First-principles data

compound & case & theory & remark & percolation threshold energy for long-range hopping above the most stable site, charge state +2 [eV] \\
\hline
oxygen vacancy in low-density amorphous InGaZnO$_{4}$ (5.53 g/cm³) & sample #1, 168 atoms & HSE06 & a learned potential made the glass; not checked against measurements & 1.53 \\